With LAK with a full core hole on r²SCAN geometries, we obtain for an O atom (neighbours Ga at 1.83 Å (which has 4 O), Zn at 1.91 Å (3 O), In at 2.14 Å (6 O)) in amorphous InGaZnO4 of low density (5.24 g/cm³) (defect-free, quenched sample 3, 1 eV broadening, energy scale calibrated to ZnO's measured peak) (remark: such values missed their lab check; a learned potential made the glass) an oxygen K-edge photoabsorption onset (defined by σ reaching 0.25 Mb) of 532.12 eV, an E_centroid (O K-edge XAS, 528–548 eV) of 538.36 eV, an O K-edge XAS peak position (1st of 3 peaks) of 533.6 eV, an absorption peak position E_peak at the O K edge (peak 2 of 3) of 538.5 eV and an energy position of peak 3 of 3 in the O K-edge absorption spectrum of 541.7 eV.